Task: estimate the PET-MAD, on structures that it relaxed and DFT didn't result for a TiNb₂C₂(0001) slab [R3̄m] (remark: on (0001), with the saddle 0.46 eV below the gas).
Answer: Ea(H₂O(g) dissociative adsorption, MLIP//MLIP) 0.00 eV